Computed values

hybrid DFT (HSE06) run on 3C-carborundum (space group #216), Sc_C center, charge state +1, Sc relaxed off-center, resembling an interstitial–vacancy pair (remark: from a small supercell, whose images affect the defect strongly) finished: on-site spring constant k_min of scandium in the most compliant direction = 24.9 eV/Å², middle eigenvalue of the on-site force-constant matrix of Sc = 32.6 eV/Å², largest eigenvalue of the on-site force-constant matrix of Sc = 32.6 eV/Å²
LAK + Boltzmann transport run on Al-terminated θ-CuAl2(110) with one adsorbed H atom per cell, cut with its top layer 1.35 Å above the next (Al) layer, termination variant 1, 163 Å² surface cell (remark: the same calculation in r2SCAN missed its lab check on pure metals) finished: non-specularity 1 − p of electron scattering (0 if specular) = 0.446, surface-scattering contribution to the resistivity–thickness product per surface, thick-film limit, averaged over current directions = 5.99 μΩ cm nm, one surface's contribution to (ρ − ρ_0)d in a thick film with current along [001] = 4.78 μΩ cm nm, one surface's contribution to (ρ − ρ_0)d in a thick film with current along [1-10] = 7.20 μΩ cm nm, non-specular (diffuse) scattering cross section per defect = 8.9 Å², Δ(ρt)/n_d with n_d in nm⁻² (clean surface as reference) = 1.20 μΩ cm nm
B2GP-PLYP-D3(BJ)//ωB97X-D3(BJ) run on reaction IrOCl3(g) + e⁻ → IrCl3⁺(g) + O⁻(g) + e⁻ (remark: not checked against measurements; a ground state's spin is unsure) finished: E_th (thermochemical, 0 K) = 12.13 eV
r2SCAN+rVV10//rev-vdW-DF2 run on BC adsorbed on Si-terminated C54-TiSi2(111) (remark: the same calculation in rev-vdW-DF2 missed its lab check) finished: ΔE_f (vs. BH3(g), CH4(g), H2(g)) = 0.69 eV